KIn2ClBr2 in #139 by WC => computed energy band gap 1.56 eV
Ti2MoTe6 in #12 by DFT-HSE06 => computed energy band gap 0.00 eV
LiSrAs in P4/nmm by HISS+SOC => computed energy band gap 1.65 eV
LaY2LuO6 in #156, (0001) biaxial strain, ε = -1.5% by DFT-r2SCAN => computed energy band gap 4.32 eV